Calculated properties

Compound & Symmetry & Theory & Result \\
\hline
Ba3AlN3 & P21/c & r2SCAN + SOC & valence spin splitting 0.00 meV; valence spin splitting coefficient α 0.00 eV Å; conduction spin splitting 0.00 meV; conduction spin splitting coefficient α 0.00 eV Å \\
C$_{12}$H$_{8}$BrCuN$_{2}$ & P$\bar{1}$ & r2SCAN + SOC & valence spin splitting 0.00 meV; valence spin splitting coefficient α 0.00 eV Å; conduction spin splitting 0.00 meV; conduction spin splitting coefficient α 0.00 eV Å \\
Ba$_{2}$Y$_{2}$O$_{5}$ & C2/m & r2SCAN + SOC & valence spin splitting 0.00 meV; valence spin splitting coefficient α 0.00 eV Å; conduction spin splitting 0.00 meV; conduction spin splitting coefficient α 0.00 eV Å \\
ordered In$_{0.5}$Ga$_{0.5}$F$_{3}$ & R$\bar{3}$ & r2SCAN + SOC & valence spin splitting 0.00 meV; valence spin splitting coefficient α 0.00 eV Å; conduction spin splitting 0.00 meV; conduction spin splitting coefficient α 0.00 eV Å \\
BiIn$_{2}$Se$_{4}$ & P4/nnc & r2SCAN + SOC & valence spin splitting 0.00 meV; valence spin splitting coefficient α 0.00 eV Å; conduction spin splitting 0.00 meV; conduction spin splitting coefficient α 0.00 eV Å \\
C$_{5}$H$_{8}$N$_{4}$O$_{6}$ & P$\bar{1}$ & r2SCAN + SOC & valence spin splitting 0.00 meV; valence spin splitting coefficient α 0.00 eV Å; conduction spin splitting 0.00 meV; conduction spin splitting coefficient α 0.00 eV Å \\
hexagonal Al$_{4}$SiC$_{4}$ & - & r2SCAN + SOC & valence spin splitting 0.00 meV; conduction spin splitting 0.00 meV \\
Tl$_{2}$CaNb$_{2}$O$_{7}$ & C2/m & r2SCAN + SOC & valence spin splitting 0.00 meV; valence spin splitting coefficient α 0.00 eV Å; conduction spin splitting 0.00 meV; conduction spin splitting coefficient α 0.00 eV Å \\